First-principles data

At the PBE0-D3(BJ)//ωB97X-D3(BJ) level, the dipolar dissociation (DD) channel e⁻ + HOCO → [OH]⁻ + [CO]⁺ + e⁻ (gas phase) (parent molecule: hydroxyformyl radical) (remark: not checked against measurements) shows a thermochemical threshold energy at 0 K of 13.79 eV.
According to r²SCAN+rVV10, substitutional Hf_Zr defect at the (100) 180° domain wall of Pca2_1 Hf0.5Zr0.5O2 (same tetragonal pattern in both domains, no polar-layer offset, cation species alternating by plane along [001], defect charge 0, site (0.5, 0, 0.5) of the nonpolar parent cell, wall area per defect 51 Å², wall moving by the shift-inside path (O stays within its cation tetrahedron)) (remark: not checked against measurements; depends on the cell's width) has a barrier for the same area of wall without the defect of 0.281 eV.